Calculated properties

[r2SCAN] low-density amorphous structure of InGaZnO4 at 5.53 grams per cubic centimetre, Ga atom (bonded to 4 O; 3.97 Å from the defect) at an O vacancy holding one H (charge -1; as H on metal; the missing O was bonded to 1 Ga and 2 Zn; nearest metals Zn at 1.2 Å, Zn at 1.8 Å, Ga at 1.9 Å, Zn at 3.3 Å and Ga at 3.8 Å) (remark: such values missed their lab check; a learned potential made the glass; it may ionize in a larger cell; metals trap two of the electrons, and in HSE06 such forms are almost never as stable as charge +1): ⁷¹Ga quadrupole coupling constant (C_Q) = -16.2 MHz, EFG asymmetry parameter η = 0.76
[rev-vdW-DF2//r2SCAN+rVV10] F/Si(111), coverage 2.6 F nm⁻², adsorbed on the clean 2×2 adatom/rest-atom reconstruction, reaction 1/2 F2(g) → F(surface), surface area of 1.53 nm² per cell (remark: r2SCAN+rVV10 missed its lab check on metals; a rebuilt layer, which a real surface needn't reach): mean ΔE_rxn from zero up to this coverage = -4.63 eV, average reaction energy from 1.3 per nm² to this coverage = -4.73 eV
[PBE0-D3(BJ) on r2SCAN+rVV10 geometries] hydrogenated amorphous SiC with 42 atomic percent hydrogen (simulated as Si40C44H60), reaction Si-CH3 + H2S → Si-SH + CH4 of one molecule with one Si-CH3 bond, 1.89 Å bond (low-product choice), Si attacked with 4 C neighbours, leaving C with 3 H and 1 Si neighbours at 104°, 109° and 122° to the bond (remark: not checked against measurements; the glass is a bond-switching model): energy of the pre-reaction complex relative to the gas-phase molecule and the bare glass = -0.15 eV
[HSE06 on r2SCAN geometries] Ga2O3 in the amorphous phase, O atom (neighbours Ga at 1.89 Å (which has 4 O), Ga at 1.93 Å (4 O), Ga at 1.98 Å (4 O); 2.02 Å from the defect) at an O vacancy (charge +2; the missing O was bonded to 3 Ga; nearest metals Ga at 2.3 Å, Ga at 2.3 Å, Ga at 2.5 Å, Ga at 3.1 Å and Ga at 3.1 Å) (remark: such values missed their lab check; a learned potential made the glass): ¹⁷O quadrupole coupling constant (C_Q) = 5.34 MHz, EFG asymmetry parameter η = 0.61
[BEEF-vdW on rev-vdW-DF2 geometries] clean Ir(111) single-crystal surface, ordered monolayer of the carboxylic acid C12H22O2 (R-COOH → RCOO* + ½ H2, R = undec-10-enyl) (remark: not checked against measurements; a thicker slab probably binds a little more strongly; a small difference, which magnifies errors): incremental reaction energy per added molecule (3.93 → 4.49 nm⁻², negative if exothermic) = -0.4 eV, incremental reaction energy per added molecule (4.49 → 5.24 nm⁻², negative if exothermic) = -0.6 eV
[HSE06] rutile TiO2, substitutional Ni impurity at the Ti site (Ni_Ti), charge +2, spin 1, about Cs symmetry, nucleus: Ni with 6 O at 1.85 to 1.87 Å, part of the defect, 1.86 Å from the atom with the most spin (remark: a lower, rearranged state exists; the ground state is unsure): ∫(ρ↑ − ρ↓) dV over the atom's Voronoi cell = -0.043 electrons, spin-up minus spin-down s occupation in the atom's PAW sphere = -0.005 electrons, p-orbital spin population in the atom's PAW sphere = -0.010 electrons, d contribution to the site's PAW-sphere spin magnetisation = -0.033 electrons
[DD-PBE0 on HSE06 geometries] baddeleyite-type HfO2, Sr–Cu defect pair (Sr_Hf–Cu_i), charge 0, spin 1/2, about C1 symmetry, nucleus: Sr with 7 O at 2.27 to 2.48 Å, part of the defect, 3.04 Å from the atom with the most spin: ⁸⁷Sr quadrupole coupling e²Qq/h = 48.0 MHz, ∫(ρ↑ − ρ↓) dV over the atom's Voronoi cell = -0.001 electrons
[r2SCAN] V_O near the m-ZrO2(001)/a-SiO2 interface, 0.5 Å into the monoclinic ZrO2 from interface 2, at a site bonded to 1 Si + 2 Zr, Fermi level at the VBM of monoclinic ZrO2, against O2 molecules (remark: one site in one model; a nearby site is lower; a lower state of another sort isn't counted; not checked against measurements): defect formation energy in charge state +2 = -0.67 eV
[binary-encounter-Bethe (BEB) theory on G0W0 levels//ωB97X-D3(BJ)] gaseous PbCl, name: lead monochloride (remark: not checked against measurements; too low, as an outer core shell is left out): electron-impact total ionization cross section (TICS) at 8 eV = 0.292 Å², electron-impact total ionization cross section (TICS) at 10 eV = 0.843 Å², electron-impact total ionization cross section (TICS) at 12 eV = 1.63 Å², electron-impact total ionization cross section (TICS) at 15 eV = 3.24 Å², electron-impact total ionization cross section (TICS) at 20 eV = 5.36 Å², electron-impact total ionization cross section (TICS) at 30 eV = 7.66 Å²
[r2SCAN+rVV10] borophosphosilicate glass (Si28B6P4O75, B:P:Si = 3:2:14), reaction Si-O + H2S → Si-SH + H-O of one molecule with one Si-O bond, IS, molecule beside a single 1.62 Å bond chosen for low E_TS, 4 O around the attacked Si and 2 Si around the leaving O, whose other bond lies at 144° to this one (remark: the glass is a bond-switching model): separation between the Si under attack and the departing O = 1.62 Å, r(Si_attacked–S_molecule) = 3.92 Å, distance between the attacking molecule's sulfur and the transferring hydrogen = 1.34 Å, interatomic distance between the departing O and the migrating H = 3.49 Å
[TASK on r2SCAN+rVV10 geometries] 2H polytype of MoS2 (P63/mmc) with antimony replacing 6.25% of the sulfur (2.3×10²¹ dopant atoms per cm³), bulk layered material, ordered neutral dopants, lattice constants fixed at pristine r2SCAN+rVV10 values, SOC neglected (remark: not checked against measurements; its carriers are neither clearly free nor bound): percentage contribution of antimony to the conduction band minimum (CBM) = 2.7 %, energy of the minority-spin conduction band edge relative to the majority-spin edge = 0.033 eV
[HSE06] HfZrO4 (Pc), interstitial N, net spin 0 μB at charge +3 and 1 μB at charge +2, in a metastable form at charge +2 (remark: one vibration describes it poorly; such values missed their lab check): Huang–Rhys factor S for relaxation in charge state +3 from the geometry of charge state +2 = 34, 1D effective phonon energy ħΩ, charge +3, +3/+2 CCD = 54 meV, 1D effective phonon energy ħΩ, charge +2, +3/+2 CCD = 38 meV
[PBEsol ΔSCF on r2SCAN+rVV10 geometries] bare α-Al2O3(0001), surface Al atom (bonded to 3 O, and to F of the adsorbate; 0.3 Å above the adsorbate-free surface's top heavy atom; one of 3 alike) beside the adsorbed product of the step WF5* → WF4* + F* (earlier: WF6 dissociates at its bond to F), coverage 0.73 per nm² (remark: its lab check passed, but had no case like this; the product may have lower forms): Al 2p3/2 BE shift from the substrate signal = 0.79 eV
[r2SCAN+rVV10] O at the coincidence interface of Cu(111) with two sheets of 2H-MoS2, most compressed Cu site substituted (one solute per 1.04 nm²), 19:12 commensurate cells, misorientation 6.6°, MoS2 strains -0.2% and -0.2% (remark: not checked against measurements; an idealized interface, with no sites tried inside the MoS2): E_seg relative to an interstitial site in bulk Cu (negative if bound) = 0.17 eV
[LC-ωPBE-D3(BJ)/SMD//B3LYP-D4] hydrolytic cleavage of the gallium–nitrogen bond of the GaN model compound Ga(OH)F(H2O)-NHGa(OH)2(H2O) by H3O⁺ in aqueous acid, hydrolysis reaction, 3 additional explicit waters, etchant concentration 1 mol/L (remark: this method missed its lab check; includes the metal's uptake of water; the metal may hold too few waters; forms with a further bridge, which can be much lower, were left out): G_rel of the reactant complex (RC) at 25 °C, with the infinitely separated reactants set to zero = -12.3 kJ/mol, transition-state Gibbs energy measured from the separated reactants, for breaking of the Ga-N bond and transfer of H, 25 °C = 55.6 kJ/mol, Gibbs free energy of the product complex relative to the separated reactants at 25 °C = -25.0 kJ/mol
[LAK on r2SCAN geometries] amorphous 3:2:1 indium-gallium-zinc oxide, O atom (bonded to 1 In and 2 Ga; 2.71 Å from the defect) at an O vacancy holding one H (charge +1; as H on metal; the missing O was bonded to 1 In and 2 Ga; nearest metals Ga at 1.7 Å, Ga at 2.1 Å, In at 2.5 Å, Ga at 3.0 Å and Zn at 3.6 Å) (remark: such values missed their lab check; a learned potential made the glass; the sign means little, as η is near 1): ¹⁷O quadrupole coupling constant (C_Q) = -4.13 MHz